First-principles data

RPBE//rev-vdW-DF2 run on MoO2F2/Mo(110) adsorption system (remark: the same calculation in rev-vdW-DF2 missed its lab check on binding energies) finished: harmonic free energy of adsorption at 10 Pa (200 °C) = -1.14 eV, harmonic free energy of adsorption at 10 Pa (300 °C) = -0.86 eV, harmonic free energy of adsorption at 10 Pa (400 °C) = -0.58 eV
optB88-vdW//rev-vdW-DF2 run on AlF on Al-terminated γ-TiAl(110) (remark: the same calculation in rev-vdW-DF2 missed its lab check on binding energies) finished: harmonic free energy of adsorption at 10 Pa (200 °C) = -0.88 eV, harmonic free energy of adsorption at 10 Pa (300 °C) = -0.65 eV, harmonic free energy of adsorption at 10 Pa (400 °C) = -0.43 eV
rev-vdW-DF2 run on RhCl(PF3)2/Rh(211) adsorption system (remark: this method missed its lab check on binding energies; a bond is so stretched that an adsorbate may be little more than its pieces; some starts fell apart, so it may be short-lived) finished: harmonic free energy of adsorption at 10 Pa (200 °C) = -2.86 eV, harmonic free energy of adsorption at 10 Pa (300 °C) = -2.59 eV, harmonic free energy of adsorption at 10 Pa (400 °C) = -2.31 eV
optB88-vdW//rev-vdW-DF2 run on Si-terminated TiSi(210) (lattice constants b < c < a) with adsorbed C2H4 (remark: the same calculation in rev-vdW-DF2 missed its lab check on binding energies) finished: harmonic free energy of adsorption at 10 Pa (200 °C) = 0.47 eV, harmonic free energy of adsorption at 10 Pa (300 °C) = 0.72 eV, harmonic free energy of adsorption at 10 Pa (400 °C) = 0.97 eV
rev-vdW-DF2 run on Ru(chd)(CO)3 adsorbed on Al-terminated RuAl(100), chd: 1,3-cyclohexadiene (remark: this method missed its lab check on binding energies; an adsorbed state has a lower form, perhaps behind a barrier) finished: harmonic free energy of adsorption at 10 Pa (200 °C) = 0.27 eV, harmonic free energy of adsorption at 10 Pa (300 °C) = 0.59 eV, harmonic free energy of adsorption at 10 Pa (400 °C) = 0.90 eV
rev-vdW-DF2 run on CH3CN/Ni(111) adsorption system (remark: this method missed its lab check on binding energies) finished: harmonic free energy of adsorption at 10 Pa (200 °C) = -0.35 eV, harmonic free energy of adsorption at 10 Pa (300 °C) = -0.10 eV, harmonic free energy of adsorption at 10 Pa (400 °C) = 0.16 eV
optB88-vdW//rev-vdW-DF2 run on Ru(CH2CHCH2)2(cod) adsorbed on Ru(0001), cod: 1,5-cyclooctadiene (remark: the same calculation in rev-vdW-DF2 missed its lab check on binding energies) finished: harmonic free energy of adsorption at 10 Pa (200 °C) = -0.20 eV, harmonic free energy of adsorption at 10 Pa (300 °C) = 0.08 eV, harmonic free energy of adsorption at 10 Pa (400 °C) = 0.35 eV
optB88-vdW//rev-vdW-DF2 run on CH2NCCH adsorbed on the Ni/Si termination of NiSi(111) (remark: the same calculation in rev-vdW-DF2 missed its lab check on binding energies) finished: harmonic free energy of adsorption at 10 Pa (200 °C) = -2.08 eV, harmonic free energy of adsorption at 10 Pa (300 °C) = -1.76 eV, harmonic free energy of adsorption at 10 Pa (400 °C) = -1.45 eV
r²SCAN+rVV10//rev-vdW-DF2 run on SiBr3Cl adsorbed on the Si-terminated (112) surface of tetragonal WSi2 (remark: the same calculation in rev-vdW-DF2 missed its lab check on binding energies) finished: harmonic free energy of adsorption at 10 Pa (200 °C) = 0.78 eV, harmonic free energy of adsorption at 10 Pa (300 °C) = 1.03 eV, harmonic free energy of adsorption at 10 Pa (400 °C) = 1.29 eV
r²SCAN+rVV10//rev-vdW-DF2 run on CH3CH(CH3)OH/Cu(111) adsorption system (remark: the same calculation in rev-vdW-DF2 missed its lab check on binding energies) finished: harmonic free energy of adsorption at 10 Pa (200 °C) = 0.47 eV, harmonic free energy of adsorption at 10 Pa (300 °C) = 0.71 eV, harmonic free energy of adsorption at 10 Pa (400 °C) = 0.94 eV
rev-vdW-DF2 run on CO adsorbed on the Al/Ni termination of NiAl(110) (remark: this method missed its lab check on binding energies) finished: harmonic free energy of adsorption at 10 Pa (200 °C) = -0.14 eV, harmonic free energy of adsorption at 10 Pa (300 °C) = 0.08 eV, harmonic free energy of adsorption at 10 Pa (400 °C) = 0.31 eV
rev-vdW-DF2 run on Si-terminated IrSi(011) with an adsorbed Cl atom (axes b < a < c) (remark: this method missed its lab check on binding energies) finished: harmonic free energy of adsorption at 10 Pa (200 °C) = -2.66 eV, harmonic free energy of adsorption at 10 Pa (300 °C) = -2.46 eV, harmonic free energy of adsorption at 10 Pa (400 °C) = -2.26 eV
rev-vdW-DF2 run on WOF2 adsorbed on W(110) (remark: this method missed its lab check on binding energies) finished: harmonic free energy of adsorption at 10 Pa (200 °C) = -3.25 eV, harmonic free energy of adsorption at 10 Pa (300 °C) = -2.97 eV, harmonic free energy of adsorption at 10 Pa (400 °C) = -2.69 eV
rev-vdW-DF2 run on C2H6 adsorbed on the Si-terminated (112) surface of tetragonal MoSi2 (remark: this method missed its lab check on binding energies) finished: harmonic free energy of adsorption at 10 Pa (200 °C) = 0.72 eV, harmonic free energy of adsorption at 10 Pa (300 °C) = 0.90 eV, harmonic free energy of adsorption at 10 Pa (400 °C) = 1.08 eV
optB88-vdW//rev-vdW-DF2 run on PH3 adsorbed on the Co/Si termination of CoSi2(110) (remark: the same calculation in rev-vdW-DF2 missed its lab check on binding energies) finished: harmonic free energy of adsorption at 10 Pa (200 °C) = -0.19 eV, harmonic free energy of adsorption at 10 Pa (300 °C) = 0.04 eV, harmonic free energy of adsorption at 10 Pa (400 °C) = 0.27 eV
optB88-vdW//rev-vdW-DF2 run on MoO2Cl adsorbed on the Si-terminated Mo3Si(110) surface (remark: the same calculation in rev-vdW-DF2 missed its lab check on binding energies) finished: harmonic free energy of adsorption at 10 Pa (200 °C) = -2.77 eV, harmonic free energy of adsorption at 10 Pa (300 °C) = -2.47 eV, harmonic free energy of adsorption at 10 Pa (400 °C) = -2.18 eV
r²SCAN+rVV10//rev-vdW-DF2 run on CH3NCCH2 adsorbed on the Si-terminated NiSi2(111) surface (remark: the same calculation in rev-vdW-DF2 missed its lab check on binding energies) finished: harmonic free energy of adsorption at 10 Pa (200 °C) = -0.90 eV, harmonic free energy of adsorption at 10 Pa (300 °C) = -0.60 eV, harmonic free energy of adsorption at 10 Pa (400 °C) = -0.31 eV
r²SCAN+rVV10//rev-vdW-DF2 run on BH2OC(CF3)(CHC(CF3)(O)) surface species on Ir(211) (remark: the same calculation in rev-vdW-DF2 missed its lab check on binding energies; a bond is so stretched that an adsorbate may be little more than its pieces; some starts fell apart, so it may be short-lived) finished: harmonic free energy of adsorption at 10 Pa (200 °C) = -2.06 eV, harmonic free energy of adsorption at 10 Pa (300 °C) = -1.78 eV, harmonic free energy of adsorption at 10 Pa (400 °C) = -1.49 eV
optB88-vdW//rev-vdW-DF2 run on SiBrI3 adsorbed on the Si-terminated NbSi2(10-12) surface (remark: the same calculation in rev-vdW-DF2 missed its lab check on binding energies) finished: harmonic free energy of adsorption at 10 Pa (200 °C) = 0.41 eV, harmonic free energy of adsorption at 10 Pa (300 °C) = 0.67 eV, harmonic free energy of adsorption at 10 Pa (400 °C) = 0.93 eV
rev-vdW-DF2 run on AlH(N(CH3)2)2 adsorbed on Al-terminated Al3Ti(110) (remark: this method missed its lab check on binding energies) finished: harmonic free energy of adsorption at 10 Pa (200 °C) = -1.25 eV, harmonic free energy of adsorption at 10 Pa (300 °C) = -0.93 eV, harmonic free energy of adsorption at 10 Pa (400 °C) = -0.62 eV
optB88-vdW//rev-vdW-DF2 run on Al(acetylacetonate)I2/Al3Sc(111) (Al/Sc-terminated), acac: acetylacetonate (remark: the same calculation in rev-vdW-DF2 missed its lab check on binding energies) finished: harmonic free energy of adsorption at 10 Pa (200 °C) = -0.93 eV, harmonic free energy of adsorption at 10 Pa (300 °C) = -0.61 eV, harmonic free energy of adsorption at 10 Pa (400 °C) = -0.30 eV
optB88-vdW//rev-vdW-DF2 run on SiH4 adsorbed on the Si-terminated Mo5Si3(110) surface (remark: the same calculation in rev-vdW-DF2 missed its lab check on binding energies; some starts fell apart, so it may be short-lived) finished: harmonic free energy of adsorption at 10 Pa (200 °C) = 0.13 eV, harmonic free energy of adsorption at 10 Pa (300 °C) = 0.37 eV, harmonic free energy of adsorption at 10 Pa (400 °C) = 0.60 eV
rev-vdW-DF2 run on HF adsorbate on Ru/Si-terminated RuSi(110) in the CsCl structure (remark: this method missed its lab check on binding energies) finished: harmonic free energy of adsorption at 10 Pa (200 °C) = 0.70 eV, harmonic free energy of adsorption at 10 Pa (300 °C) = 0.88 eV, harmonic free energy of adsorption at 10 Pa (400 °C) = 1.05 eV
RPBE//rev-vdW-DF2 run on TiCl3 adsorbed on Si/Ti-terminated C54-TiSi2(131) (axes a < b < c) (remark: the same calculation in rev-vdW-DF2 missed its lab check on binding energies) finished: harmonic free energy of adsorption at 10 Pa (200 °C) = -1.75 eV, harmonic free energy of adsorption at 10 Pa (300 °C) = -1.48 eV, harmonic free energy of adsorption at 10 Pa (400 °C) = -1.20 eV